Computed values

## Cs2Ca2Cl5Br in Cmmm
rev-vdW-DF2 results
formation energy: -2.48 eV/atom

## CdZnNI in R3m
PBE results
formation energy: 0.23 eV/atom

## Ba2Zr2Co3O8 in I4/mmm
PBE results
remark: doubtful: it includes the strain energy of another functional's geometry
formation energy: -1.81 eV/atom

## hexagonal AuGaSSe in P-6m2, hexagonal
PBE+D3(BJ) results
formation energy: -0.10 eV/atom

## rhombohedral cobalt iridium silicide (Co3IrSi4) in R3, rhombohedral
WC results
remark: doubtful: it includes the strain energy of another functional's geometry
formation energy: -0.63 eV/atom

## trigonal ScAlBN3 in P3m1, trigonal
r2SCAN results
formation energy: -1.08 eV/atom

## Mn2CoPdGe2 in P-6m2
PBE results
remark: doubtful: it includes the strain energy of another functional's geometry
formation energy: -0.14 eV/atom

## trigonal NbSn3S2Se6 in P3m1, trigonal
PBE+D3(BJ) results
formation energy: -0.49 eV/atom

## WZrSe3Te in P3m1
SCAN results
remark: doubtful: it includes the strain energy of another functional's geometry
formation energy: -0.75 eV/atom

## W3Mo5N8 in P3m1
PBEsol results
formation energy: -0.56 eV/atom

## Al3PAsBi in Imm2
LDA results
formation energy: -0.31 eV/atom

## orthorhombic Ag5PdSn2 intermetallic in Pmm2, orthorhombic
LDA results
formation energy: -0.11 eV/atom

## tetragonal strontium titanium manganese oxide (Sr2TiMnO6) in P4/mmm, tetragonal
PBEsol results
remark: not the ground state
formation energy: -2.82 eV/atom

## PdSi in P213
LDA results
remark: doubtful: it includes the strain energy of another functional's geometry
formation energy: -0.43 eV/atom
experimental value: PdSi (Pnma): formation enthalpy -54 kJ/mol

## BaScIr6Si4 in P6/mmm
PET-OMAD-S (machine-learned potential) results
formation energy: -0.72 eV/atom

## PbCdTe2 in P3m1
PBE results
formation energy: -0.32 eV/atom

## hexagonal ordered Pd2Si0.5Ge0.5 in P-6m2, hexagonal
r2SCAN results
remark: doubtful: it includes the strain energy of another functional's geometry
formation energy: -0.41 eV/atom

## trigonal tungsten hafnium selenide (WHfSe4) in P3m1, trigonal
rSCAN results
remark: doubtful: it includes the strain energy of another functional's geometry
formation energy: -0.86 eV/atom

## monoclinic Cd2Zn4S3Te3 in Cm, monoclinic
r2SCAN+D3(BJ)-ATM results
remark: doubtful: it includes the strain energy of another functional's geometry
formation energy: -0.68 eV/atom

## rhombohedral In5Al2N5Sb2 in R3m, rhombohedral
TPSS results
remark: doubtful: it includes the strain energy of another functional's geometry
formation energy: -0.01 eV/atom

## orthorhombic strontium tin titanium oxide (Sr2SnTiO6) in Pmm2, orthorhombic
r2SCAN results
remark: doubtful: it includes the strain energy of another functional's geometry
formation energy: -2.98 eV/atom

## hexagonal iron sulfide (FeS) in P-62c, hexagonal
LDA results
remark: doubtful: it includes the strain energy of another functional's geometry
formation energy: -0.53 eV/atom
experimental value: FeS (phase not stated): formation enthalpy -100.4 kJ/mol (298 K)

## InGaS2 in R3m
r2SCAN+D3(BJ) results
remark: doubtful: it includes the strain energy of another functional's geometry
formation energy: -0.77 eV/atom

## trigonal Zr2NbCN2 in P-3m1, trigonal
PET-OMat-S (machine-learned potential) results
formation energy: -1.25 eV/atom

## orthorhombic tungsten titanium oxide (WTi3O8) in Cmmm, orthorhombic
PBE results
formation energy: -2.73 eV/atom

## orthorhombic CuBiSCl2 in Cmcm, orthorhombic
r2SCAN+D3(BJ) results
formation energy: -0.77 eV/atom

## SrTiO2 in R3m
vdW-DF-C09 results
remark: doubtful
formation energy: -2.53 eV/atom

## tetragonal strontium zirconium tin oxide (Sr2ZrSnO6) in P4/m, tetragonal
PBE results
formation energy: -2.77 eV/atom

## trigonal zirconium molybdenum nitride (ZrMoN2) in P3m1, trigonal
PET-OMAD-S (machine-learned potential) results
formation energy: -1.02 eV/atom

## monoclinic In4Al2P3Sb3 in Cm, monoclinic
LDA results
formation energy: -0.17 eV/atom

## orthorhombic zirconium tantalum niobium nitride (ZrTaNbN3) in Imm2, orthorhombic
PBE results
formation energy: -1.22 eV/atom

## trigonal WTiSe2Te2 in P3m1, trigonal
r2SCAN+rVV10 results
remark: doubtful: it includes the strain energy of another functional's geometry
formation energy: -0.61 eV/atom